Compound	Symmetry	System	Theory	Range of ⁵⁷Fe Mössbauer isomer shifts across sites [mm/s]	⁵⁷Fe quadrupole splitting [mm/s]
HfFe4Si2	Pnnm	element: Fe	r2SCAN meta-GGA	0.09	0.53